DFT results

Ge2ScZn2 [I4/mmm] by DFT-PBEsol -> formation energy -0.24 eV per atom
cubic hafnium(IV) oxide [Fm-3m] by DFT-PBEsol (remark: doubtful: it includes the strain energy of another functional's geometry) -> formation energy -3.66 eV per atom; vs experiment: HfO2 (monoclinic, P21/c): formation enthalpy -1144.7 kJ/mol, or -3.9547 eV/atom (298 K)
GaAlN2 [P3m1] by SevenNet-0 (machine-learned potential) -> formation energy -0.99 eV per atom
YHg [Pm-3m] by DFT (LDA) -> formation energy -0.69 eV per atom